* zinc-blende Si0.5Ge0.5, boron-on-germanium substitution (B_{Ge}), ordered alloy, -1 charge state, T_d symmetry: PBEsol at r2SCAN's lattice average distance between the defect B and its 4 neighbouring Si atoms in a supercell of 64 lattice sites sampled at a single k-point 2.090 angstrom